Simulation summary

compound, case, theory, remark, result
CuCl(110) surface, "ligand transfer Cl* + HBr → Br* + HCl, which hands Br to a top Cu atom (originally bonded to 3 Cl), cell area 1.60 nm²", ωB97M-V//r²SCAN+rVV10, "not checked against measurements; the whole slab distorted, so it may not be the real surface", "adsorption energy of the unreacted molecule (negative = exothermic) -0.29 eV; reaction energy ΔE = E(separated products) − E(separated reactants) -0.27 eV; reaction energy from the separated reactants to the adsorbed products, before desorption -0.56 eV; desorption energy of the volatile product 0.28 eV"
"F-covered α-cristobalite SiO₂(101), 4.9 F per nm²", "etch step (*O)SiF3 + H(g) → *O• + SiHF3(g) (H• breaking the last Si-O back bond, from the Si side; once the site has reacted with 2 HF), cell area 1.63 nm²", RPBE//r²SCAN+rVV10, not checked against measurements, adsorption energy of the unreacted molecule (negative = exothermic) 0.14 eV
"Si₀.₅Ge₀.₅(100), with OH on each dimer's Si and H on its Ge, on alternate sides of the row", "reaction O-H* + WF6 → O-WF5* + HF (first ligand exchange), surface supercell of 1.22 nm²", rev-vdW-DF2//r²SCAN+rVV10, not checked against measurements; one random arrangement of the alloy, "precursor-state adsorption energy before reaction (negative = bound) -0.36 eV; net reaction energy including product desorption, from separated reactants to separated products -0.60 eV; reaction energy from separated reactants to adsorbed products, before desorption -1.02 eV; desorption energy of the gas-phase product 0.42 eV"
"surface-fluorinated wurtzite ZnO(101̄0), θ(F) = 11.9 nm⁻²", "ligand transfer F* + SiI4 → I* + SiFI3, which hands I to a top Zn atom (originally bonded to 4 F and 1 O), cell area 1.34 nm²", r²SCAN+rVV10, "not checked against measurements; the surface is metastable, as it has a lower form", "adsorption energy of the unreacted molecule (negative = exothermic) -0.71 eV; reaction energy ΔE = E(separated products) − E(separated reactants) -1.37 eV; reaction energy from the separated reactants to the adsorbed products, before desorption -1.99 eV; desorption energy of the volatile product 0.62 eV"